{"compound": "the reaction HI* + O* → OH* + I* on Si-terminated CoSi2(111)", "method": "rev-vdW-DF2", "I-H separation at the saddle point for the dissociating bond [angstrom]": 1.64, "TS H···O distance (bond formation) [angstrom]": 2.85, "ν‡ (magnitude of the imaginary frequency, fixed slab) [1/cm]": 199, "total net Bader charge of the adsorbed species in the TS geometry [e]": -1.34, "zero-point energy correction to the forward activation energy [eV]": -0.02}
{"compound": "Li2RhAl", "space_group": "F-43m", "method": "RPBE + Boltzmann transport", "remark": "the same calculation in r2SCAN missed its lab check", "λ_mfp at 295 K, from ρλ/ρe-ph [nm]": 13.1, "current-weighted average mean free path of electrons at 295 K [nm]": 13.6}
{"compound": "baddeleyite-type HfO2", "system": "Zr incorporated on the Hf sublattice, charge -1, spin 1/2, about C1 symmetry, nucleus: O with 3 Hf at 2.12 to 2.24 Å and 1 Zr at 2.25 Å, 2.25 Å from the atom with the most spin", "method": "r²SCAN on HSE06 geometries", "net spin within the atom's Voronoi cell [electrons]": 0.067}
{"compound": "gaseous B(allyl)Me2⁺", "system": "doublet, cation of: (allyl)dimethylborane", "method": "ωB97X-D3(BJ)", "net Hirshfeld charge on the B atom [e]": 0.28, "Hirshfeld fragment charge q(allyl) [e]": 0.60, "net charge on each methyl ligand from Hirshfeld population analysis [e]": 0.06, "Hirshfeld spin population on the B atom": 0.11, "Hirshfeld spin population on the allyl ligand": 0.83, "Hirshfeld spin on each CH₃ ligand": 0.04}
{"compound": "wurtzite AlN with Ca on 16.7% of the cation sites and Si on 16.7% of the cation sites", "system": "(0001) film at +2% biaxial strain, one quasi-random Al32Ca8Si8N48 cell", "method": "r²SCAN+rVV10", "remark": "not checked against measurements", "cell length a [angstrom]": 3.244, "c [angstrom]": 5.006}
{"compound": "gas-phase dissociation BMe2(NH2) → BMe2 + NH2", "method": "B2GP-PLYP-D3(BJ)//ωB97X-D3(BJ)", "remark": "not checked against measurements", "bond dissociation energy at 0 K [eV]": 5.76}
{"compound": "low-density amorphous InGaZnO4 (4.75 g/cm³)", "system": "In atom (bonded to 5 O at 2.09 to 2.19 Å), non-defective cell, melt-quench realization 4", "method": "HSE06 on r²SCAN geometries", "remark": "such values missed their lab check, which had only other elements; a learned potential made the glass; the sign means little, as η is near 1", "indium-115 quadrupolar coupling C_Q [MHz]": 241}
{"compound": "pristine Si(100) in the p(2×2) asymmetric-dimer structure", "system": "one impact of a neutral 15 eV Ar atom, target at 0 K, bombarded at normal incidence, line of incidence 1.79 Å from Si in the surface plane and 0.84 Å from Si 1.4 Å beneath it, depth zero at the highest host atom, negative on the vacuum side", "method": "r²SCAN molecular dynamics", "remark": "one trajectory, not a mean", "total kinetic energy of the slab atoms after 204.1 fs [eV]": 4.54, "total kinetic energy of the slab atoms after 288.1 fs [eV]": 5.15}